First-principles data

Calculations on monoclinic ordered HgS0.6Se0.4 (space group Cm, monoclinic) with SevenNet-0 (machine-learned potential) yield a bulk modulus of 45 GPa.
Calculations on tetragonal MoFeIr2 (space group P4/mmm, tetragonal) with DFT-PBEsol yield a bulk modulus of 346 GPa.
Calculations on orthorhombic Cd3STe2 (space group Imm2, orthorhombic) with WC yield a bulk modulus of 49 GPa.
With PET-OMAD-S (machine-learned potential), we obtain for hexagonal RbAlPH (space group P63mc, hexagonal) a bulk modulus of 39 GPa.
Calculations on FeCu3 (space group I4/mmm) (on the lattice of FeIr3) with DFT-r2SCAN yield a bulk modulus of 64 GPa.
Calculations on rhombohedral H4MnSb3NS6 (space group R3, rhombohedral) with DFT-PBEsol yield a bulk modulus of 22 GPa.
Calculations on cubic LiHfIrSn (space group F-43m, cubic) with DFT-PBEsol yield a bulk modulus of 159 GPa.
With DFT-r2SCAN, we obtain for orthorhombic Sc2PSe (space group Pmmn, orthorhombic) a bulk modulus of 93 GPa.
Calculations on orthorhombic TiNbW2Al12 (space group Pmmm, orthorhombic) with PET-OMAD-S (machine-learned potential) yield a bulk modulus of 127 GPa.
With PET-OMat-S (machine-learned potential), we obtain for rhombohedral Fe2Co2Al (space group R-3m, rhombohedral) a bulk modulus of 166 GPa.
Calculations on zinc-blende SrO (space group F-43m) with N12 (remark: doubtful) yield a bulk modulus of 66 GPa. As measured, SrO (Fm-3m) has a bulk modulus of 91 GPa.
With PET-OMat-S (machine-learned potential), we obtain for rhombohedral Sc4AgNi2Hg (space group R-3m, rhombohedral) a bulk modulus of 90 GPa.